DFT results

Compound & Space group & Functional & Result \\
\hline
SrAsH & R3m, no. 160 & r2SCAN & effective mass of holes in the a–b plane 0.43 m0; c-axis hole mass m$_{h}$,c 0.51 m0 \\
nevskite (BiSe) & P-3m1, no. 164 & r²SCAN+rVV10 & average Bader charge of Bi 0.76 e; average Bader charge of Se -0.76 e \\
YCoRh2B & P4/mmm & r²SCAN with spin–orbit coupling & orbital moment μ$_{L}$ of Co for spins parallel to the c axis 0.073 μB; Co orbital moment for magnetization along the a axis 0.027 μB \\
TaNi$_{7}$P$_{2}$ & I4/mmm, no. 139 & r2SCAN & free-carrier plasma frequency 3.38 eV; root mean square (RMS) electron velocity on the Fermi surface 2.52 ×10⁵ m/s; ρλ 13.6 ×10⁻¹⁶ Ω m²; smallest intraband plasma frequency 2.31 eV; ħω_p (max) 3.81 eV; ρ$_{0λ}$ along the best axis 10.7 ×10⁻¹⁶ Ω m² \\